Simulation summary

Task: estimate the r2SCAN+rVV10 result for the reaction O-MoCl3(OH)* + H2O → O-MoCl2(OH)2* + HCl (co-reactant's ligand exchange; following O-H* + MoCl5 → O-MoCl4* + HCl and then O-MoCl4* + H2O → O-MoCl3(OH)* + HCl; the grafted Mo is bonded to one O of the surface) on α-cristobalite SiO2(101) with 4.9 single silanols per nm² (1.63 nm² cell).
Answer: net Bader charge of the reacting Mo atom at the saddle point 2.44 e and net Bader charge of the reacting Cl atom at the saddle point -0.53 e

Q: What does r2SCAN+rVV10 give for the reaction Mo(CO)6 → Mo(CO)5* + CO* at a full inhibitor layer of trimethylamine (bound by NMe3 → C3H8N* + ½ H2; 3.4 per nm²) on bare (110) face of tungsten (1.48 nm² cell) (remark: other bonds change too; the inhibitors move aside, over an unknown barrier)?
A: The net Bader charge of the reacting Mo atom at the TS is 1.24 e and the net Bader charge of the reacting C atom at the TS is -0.38 e.

Q: What does r2SCAN+rVV10 give for the reaction SiMe3Cl → SiMe3* + Cl* (SiMe3Cl = chlorotrimethylsilane) on bare Mo(110) (1.12 nm² cell)?
A: The net Bader charge of the reacting Mo atom at the TS is 0.07 e, the net Bader charge of the reacting Si atom at the TS is 2.70 e and the net Bader charge of the reacting Cl atom at the TS is -0.77 e.

Task: estimate the r2SCAN+rVV10 result for the reaction MoO2Cl2 → MoO2Cl* + Cl* on bare Pt(111) (1.07 nm² cell) (remark: its electronic state is in doubt).
Answer: net Bader charge of the reacting Mo atom at the TS 2.21 e and net Bader charge of the reacting Cl atom at the TS -0.38 e

Task: estimate the r2SCAN+rVV10 result for the reaction MoO2Cl2 → MoO2Cl* + Cl* at a full inhibitor layer of acetic acid (bound by AcOH → C2H3O2* + ½ H2; 6.8 per nm²), less one molecule per cell, on bare (0001) face of cobalt (1.47 nm² cell) (remark: the inhibitors move aside, over an unknown barrier).
Answer: net Bader charge of the reacting Mo atom at the TS 2.09 e and net Bader charge of the reacting Cl atom at the TS -0.59 e